First-principles data

a-SiO2/a-HfO2 (Ce oxide layer) by r2SCAN (remark: a learned potential made the glass) → Vth change -0.481 V, increase in total thickness (Δd) 2.98 angstrom